Calculated properties

- uncovered (110) face of tungsten, surface W atom (bonded to 10 W, and to O of the adsorbate; level with the adsorbate-free surface's top heavy atom; one of 4 alike) beside reacted H2O2 (split into 2 × OH (on W)), surface coverage 0.88 nm⁻²: r2SCAN+rVV10 (remark: other products may be lower) length of the shortest tungsten–tungsten bond 2.64 Å, longest W–W bond length 3.17 Å, substrate–adsorbate bond distance d(W–O) 2.12 Å